Computed values

## amorphous In-Ga-Zn oxide (In:Ga:Zn = 1:3:6), In atom (neighbours O at 2.06, 2.08, 2.11, 2.12 and 2.23 Å; nearest metal Zn at 3.19 Å), defect-free, quenched sample 5
r2SCAN ΔSCF results
remark: not checked against measurements; a learned potential made the glass
In 3d BE shift vs. mean In BE of the defect-free film: -0.01 eV

## amorphous In-Zn-O with In:Zn = 5:1, In atom (neighbours O at 2.02, 2.08, 2.13, 2.14 and 2.27 Å; nearest metal Zn at 3.02 Å; 1.92 Å from the defect) at an O vacancy (charge +2; the missing O was bonded to 3 In; nearest metals In at 1.9 Å, In at 2.1 Å, In at 3.0 Å, In at 3.6 Å and In at 3.7 Å)
HSE06 ΔSCF on r2SCAN geometries results
remark: not checked against measurements; a learned potential made the glass; includes a lasting rearrangement of the glass; without the cell's charged background, about 0.2 eV higher per unit of positive charge
In 3d BE shift vs. mean In BE of the defect-free film: -0.10 eV

## non-crystalline In$_{2}$O$_{3}$, In atom (with a share of the trapped electrons; neighbours O at 2.14, 2.17, 2.19, 2.21 and 2.32 Å; nearest metal In at 3.00 Å; 2.94 Å from the defect) at interstitial H (charge -1; as a hydroxyl; nearest metals In at 2.3 Å, In at 2.6 Å, In at 2.7 Å, In at 2.9 Å and In at 3.0 Å)
LAK ΔSCF on r2SCAN geometries results
remark: not checked against measurements; a learned potential made the glass; metals trap two of the electrons, and in HSE06 such forms are almost never as stable as charge +1; includes a lasting rearrangement of the glass; without the cell's charged background, about 0.2 eV higher per unit of positive charge
In 3d BE shift vs. mean In BE of the defect-free film: 0.02 eV

## non-crystalline InGaZnO$_{4}$, In atom (with a share of the trapped electrons; neighbours O at 2.07, 2.20, 2.24 and 2.31 Å; H at 2.30 Å; nearest metal In at 2.80 Å; 1.95 Å from the defect) at an O vacancy with one H 2.3 Å away (charge -1; as H on metal; the missing O was bonded to 3 In and 1 Ga; the metals nearest to the vacant site are In at 1.9 Å, In at 1.9 Å, Ga at 2.1 Å, In at 2.6 Å and Ga at 3.6 Å)
LAK ΔSCF on r2SCAN geometries results
remark: not checked against measurements; a learned potential made the glass; it may ionize in a larger cell; metals trap two of the electrons, and in HSE06 such forms are almost never as stable as charge +1; without the cell's charged background, about 0.2 eV higher per unit of positive charge
In 3d BE shift vs. mean In BE of the defect-free film: -0.21 eV

## InP (indium monophosphide), selenium–magnesium defect pair (Se$_{P}$–Mg$_{In}$), charge 0, atom: In with 3 P at 2.54 Å and 1 Se at 2.70 Å, 2.7 Å from the defect
HSE06 ΔSCF on r2SCAN geometries results
remark: such values missed their lab check, which had only other elements; one k-point can split like atoms by about 0.3 eV
In 3d XPS chemical shift relative to the defect-free host: 0.32 eV

## amorphous In-Ga-O with In:Ga = 1:5, In atom (with a share of the trapped electrons; neighbours O at 2.12, 2.17, 2.29 and 2.48 Å; nearest metal Ga at 2.58 Å; 2.09 Å from the defect) at an O vacancy holding one H (charge -1; as H on metal; the missing O was bonded to 1 In and 2 Ga; nearest metals Ga at 1.8 Å, In at 2.1 Å, Ga at 2.1 Å, Ga at 3.4 Å and Ga at 3.6 Å)
LAK ΔSCF on r2SCAN geometries results
remark: not checked against measurements; a learned potential made the glass; metals trap two of the electrons, and in HSE06 such forms are almost never as stable as charge +1; without the cell's charged background, about 0.2 eV higher per unit of positive charge
In 3d BE shift vs. mean In BE of the defect-free film: -0.97 eV

## amorphous In-Zn-O with In:Zn = 1:2, In atom (with a share of the trapped electrons; neighbours O at 2.14, 2.22, 2.24 and 2.46 Å; nearest metal Zn at 2.69 Å; 2.37 Å from the defect) at an O vacancy (charge 0; the missing O was bonded to 1 In and 3 Zn; nearest metals Zn at 1.7 Å, In at 2.4 Å, Zn at 2.4 Å, Zn at 2.7 Å and Zn at 3.0 Å)
r2SCAN ΔSCF results
remark: not checked against measurements; a learned potential made the glass
In 3d BE shift vs. mean In BE of the defect-free film: 0.08 eV

## amorphous 1:2:1 indium-gallium-zinc oxide, In atom (with a share of the trapped electrons; neighbours O at 2.13, 2.16, 2.16 and 2.58 Å; nearest metal Zn at 2.59 Å; 2.55 Å from the defect) at an O vacancy holding one H (charge -1; as H on metal; the missing O was bonded to 1 In, 1 Ga and 1 Zn; nearest metals Ga at 1.8 Å, Zn at 2.1 Å, In at 2.6 Å, Zn at 3.0 Å and Ga at 3.2 Å)
r2SCAN ΔSCF results
remark: not checked against measurements; a learned potential made the glass; it may ionize in a larger cell; metals trap two of the electrons, and in HSE06 such forms are almost never as stable as charge +1; without the cell's charged background, about 0.2 eV higher per unit of positive charge
In 3d BE shift vs. mean In BE of the defect-free film: -0.81 eV

## amorphous 2:3:1 indium-gallium-zinc oxide, In atom (neighbours O at 2.12, 2.12, 2.18, 2.19, 2.22 and 2.23 Å; nearest metal Ga at 3.14 Å; 2.6 Å from the defect) at interstitial H (charge +1; as a hydroxyl; nearest metals Ga at 2.5 Å, In at 2.6 Å, In at 2.8 Å, In at 2.8 Å and In at 3.1 Å)
r2SCAN ΔSCF results
remark: not checked against measurements; a learned potential made the glass; without the cell's charged background, about 0.2 eV higher per unit of positive charge
In 3d BE shift vs. mean In BE of the defect-free film: 0.12 eV

## amorphous 3:1:1 indium-gallium-zinc oxide, In atom (neighbours O at 2.09, 2.26, 2.27, 2.29, 2.31 and 2.34 Å; nearest metal Ga at 3.08 Å; 3.84 Å from the defect) at an O vacancy (charge +2; the missing O was bonded to 2 In and 1 Ga; nearest metals Ga at 1.8 Å, In at 2.0 Å, In at 2.5 Å, In at 3.4 Å and Zn at 3.5 Å)
LAK ΔSCF on r2SCAN geometries results
remark: not checked against measurements; a learned potential made the glass; includes a lasting rearrangement of the glass; without the cell's charged background, about 0.2 eV higher per unit of positive charge
In 3d BE shift vs. mean In BE of the defect-free film: 0.91 eV

## amorphous In-Zn-O with In:Zn = 1:1, In atom (with a share of the trapped electrons; neighbours O at 2.13, 2.17, 2.19 and 2.45 Å; nearest metal Zn at 2.73 Å; 1.84 Å from the defect) at an O vacancy (charge 0; the missing O was bonded to 2 In and 2 Zn; nearest metals Zn at 1.7 Å, In at 1.8 Å, In at 2.1 Å, Zn at 2.3 Å and Zn at 3.0 Å)
r2SCAN ΔSCF results
remark: not checked against measurements; a learned potential made the glass
In 3d BE shift vs. mean In BE of the defect-free film: -0.44 eV

## amorphous In-Ga-Zn oxide (In:Ga:Zn = 10:1:1), nearest metal to an H on metal at an O vacancy holding one H (charge -1; with two electrons trapped on metals)
LAK ΔSCF on r2SCAN geometries results
remark: not checked against measurements; a learned potential made the glass; without the cell's charged background, about 0.2 eV higher per unit of positive charge; most sites may ionize in a larger cell; some sites aren't minima in HSE06; some sites include a lasting rearrangement of the glass; most sites are probably less stable than at charge +1
average In 3d chemical shift at 17 indium sites from the mean indium binding energy in the defect-free film: 0.01 eV
minimum In 3d core-level binding-energy shift over 17 In sites (relative to the In mean in the defect-free film): -0.40 eV
In 3d chemical shift with respect to the average In 3d binding energy in the defect-free film, highest of 17 sites where that atom is indium: 0.38 eV
In 3d core-level shift (CLS) from the mean In 3d binding energy of the defect-free film, averaged over the 11 sites with 4 O and 1 H nearest neighbours: 0.08 eV
In 3d core-level shift (CLS) from the mean In 3d binding energy of the defect-free film, averaged over the 6 sites with 5 O and 1 H nearest neighbours: -0.10 eV

## amorphous In-Ga-O with In:Ga = 2:1, In atom (with a share of the trapped electrons; neighbours O at 2.18, 2.18, 2.18 and 2.21 Å; nearest metal In at 2.82 Å; 1.88 Å from the defect) at an O vacancy with one H 2.6 Å away (charge -1; as H on metal; the missing O was bonded to 2 In and 1 Ga; the metals nearest to the vacant site are In at 1.4 Å, In at 1.9 Å, Ga at 2.2 Å, In at 3.4 Å and In at 3.4 Å)
HSE06 ΔSCF on r2SCAN geometries results
remark: not checked against measurements; a learned potential made the glass; metals trap two of the electrons, and in HSE06 such forms are almost never as stable as charge +1; without the cell's charged background, about 0.2 eV higher per unit of positive charge
In 3d BE shift vs. mean In BE of the defect-free film: -0.25 eV

## amorphous In-Zn-O with In:Zn = 1:5, In atom (with a share of the trapped electrons; neighbours O at 2.16, 2.18, 2.18 and 2.29 Å; nearest metal Zn at 2.65 Å; 2.1 Å from the defect) at an O vacancy holding one H (charge -1; as H on metal; the missing O was bonded to 1 In and 3 Zn; nearest metals Zn at 1.6 Å, Zn at 1.9 Å, In at 2.1 Å, Zn at 2.5 Å and Zn at 3.1 Å)
HSE06 ΔSCF on r2SCAN geometries results
remark: not checked against measurements; a learned potential made the glass; it may ionize in a larger cell; metals trap two of the electrons, and in HSE06 such forms are almost never as stable as charge +1; without the cell's charged background, about 0.2 eV higher per unit of positive charge
In 3d BE shift vs. mean In BE of the defect-free film: -0.71 eV

## amorphous In-Ga-Zn oxide (In:Ga:Zn = 2:1:1), In atom (neighbours O at 2.16, 2.18, 2.22, 2.24 and 2.37 Å; H at 1.77 Å; nearest metal Ga at 2.89 Å; 1.77 Å from the defect) at interstitial H (charge -1; as H on metal; nearest metals In at 1.8 Å, In at 2.7 Å, Zn at 2.8 Å, Zn at 2.9 Å and Zn at 3.5 Å)
HSE06 ΔSCF on r2SCAN geometries results
remark: not checked against measurements; a learned potential made the glass; usually not the lowest form at this charge; without the cell's charged background, about 0.2 eV higher per unit of positive charge
In 3d BE shift vs. mean In BE of the defect-free film: -0.16 eV

## amorphous 5:1:6 indium-gallium-zinc oxide, In atom (with a share of the trapped electrons; neighbours O at 2.10, 2.32, 2.35, 2.39 and 2.47 Å; nearest metal Zn at 2.72 Å; 2.86 Å from the defect) at interstitial H (charge -1; as a hydroxyl; nearest metals Zn at 2.6 Å, In at 2.7 Å, Ga at 2.8 Å, In at 2.9 Å and In at 2.9 Å)
LAK ΔSCF on r2SCAN geometries results
remark: not checked against measurements; a learned potential made the glass; it may ionize in a larger cell; metals trap two of the electrons, and in HSE06 such forms are almost never as stable as charge +1; without the cell's charged background, about 0.2 eV higher per unit of positive charge
In 3d BE shift vs. mean In BE of the defect-free film: -0.57 eV